Computed values

Calculations on the aqueous conversion of [Ni(HO2)(OH)(H2O)4] (octahedral, triplet, ligand bound by 1 O, protonated at O) to [Ni(HO2)(OH)(H2O)3] (square pyramidal, triplet, ligand bound by 1 O, protonated at O) (balanced by liquid water; ligand, in any protonation state: peroxide) with LC-ωPBE-D3(BJ)/SMD//B3LYP-D4 with no outer waters (remark: not checked against measurements) yield a change in standard Gibbs free energy at 25 °C of 10.6 kJ/mol.
With HSE06 on r2SCAN geometries, we obtain for the As vacancy at the antiphase boundary on (110) in aluminum arsenide in F-43m, #216 (after shear displacement parallel to the boundary plane, starting from the ideal structure, defect charge q = +1) (remark: not checked against measurements; the reference site may not be converged) an E_seg at the site nearest the fault plane, negative for binding of -1.295 eV.
Calculations on the gas-phase reaction C6H5NH2 + Si(CH3)(OSiH3)3 → CH4 + Si(OSiH3)3(NHC6H5) (second reactant: a molecular model of a methyl; surface modeled: a low-k organosilicate) with transition-state theory with Eckart tunneling on ωB97M-V//ωB97X-D3(BJ) (remark: not checked against measurements) yield a log10 of the high-pressure-limit rate constant (cm³ molecule⁻¹ s⁻¹) at 100 °C of -44.3, a log10 of the high-pressure-limit rate constant (cm³ molecule⁻¹ s⁻¹) at 200 °C of -38.7, a log10 of the high-pressure-limit rate constant (cm³ molecule⁻¹ s⁻¹) at 300 °C of -34.9 and a log10 of the high-pressure-limit rate constant (cm³ molecule⁻¹ s⁻¹) at 400 °C of -32.1.
Calculations on the aqueous-phase deprotonation [Cu(NH2OH)(H2O)5]²⁺ → [Cu(NH2OH)(OH)(H2O)3]⁺ + H⁺ + H2O (ligand, in any protonation state: hydroxylamine) with ωB97M-V/C-PCM//B3LYP-D4 with no outer waters and a literature proton hydration energy (remark: the same calculation in ωB97M-V/SMD missed its lab check) yield a pKa value at 25 °C of 0.4.